First-principles data

We ran DFT (PBEsol) on the (1 1 0) face of Al3Pt2Rh [#123] (film thickness 4.1 Å) and found that its density of states within about 0.2 eV of the Fermi level is 0.578 states/eV per atom.